Calculated properties

Pd2GeO6, N_O (next to 2 Ge and 1 Pd) in a sheet, 1-in-30 replacement by r²SCAN => M_tot per cell 1 Bohr magnetons, largest local magnetic moment (spin contribution) 0.664 Bohr magnetons
Hf3TiS5Se3, neutral Hf vacancy (site 2 of 3) in a sheet, 36-atom cell, from the pure elements by PBEsol => formation energy 7.02 eV